Calculated properties

Compound  Symmetry  System  Theory  Remark  Defect formation enthalpy ΔH_f [eV]
GeSi₅  P3m1  neutral silicon self-interstitial, 24-atom cell, Ge-rich  SCAN  doubtful: it includes the strain energy of another functional's geometry  4.1
AlAs₆Ga₅  C222  neutral arsenic vacancy (next to 1 Al and 3 Ga), 24-atom cell, from the pure elements  GGA-PBE  -  3.1
Ge₃Si₄  P1  neutral silicon vacancy (site 2 of 8), 28-atom cell, Si-rich  GGA-PBE  -  2.5
MoReS2Se2  P1  neutral Mo interstitial, 24-atom cell, from the pure elements  rev-vdW-DF2  doubtful: it includes the strain energy of another functional's geometry  2.6
Hf₃SSe₅  P3m1  neutral hafnium vacancy (site 3 of 3), 63-atom cell, from the pure elements  GGA-PBE  doubtful: it includes the strain energy of another functional's geometry  6.9
ordered In₀.₆Ga₀.₄P₀.₂As₀.₈  Cm  neutral indium self-interstitial, 30-atom cell, from the pure elements  GGA-PBEsol  -  2.6
Al3PAs2  I-4m2  neutral Al vacancy (next to 4 As), 30-atom cell, from the pure elements  DFT-LDA  -  4.3
ordered GeS₀.₂₅Se₀.₅Te₀.₂₅  Pm  neutral antisite tellurium on the selenium sublattice (site 2 of 2), 32-atom cell, from the pure elements  optB88-vdW  doubtful: it includes the strain energy of another functional's geometry  0.6
ordered Ta₀.₂₅Nb₀.₇₅Se₂  P3m1  neutral tantalum self-interstitial, 36-atom cell, from the pure elements  PBE+D3(BJ)  -  -0.9
Pd₄Y₃  R3̄  neutral nitrogen interstitial, 28-atom cell, Y-rich  GGA-PBEsol  -  -0.5
Cu4BN2Cl  P4/mmm  neutral B vacancy, 32-atom cell, from the pure elements  PET-OMat-S (machine-learned potential)  -  1.6
ScInGaN3  P3m1  neutral In-on-Ga antisite, 24-atom cell, from the pure elements  r2SCAN meta-GGA  doubtful: it includes the strain energy of another functional's geometry  0.6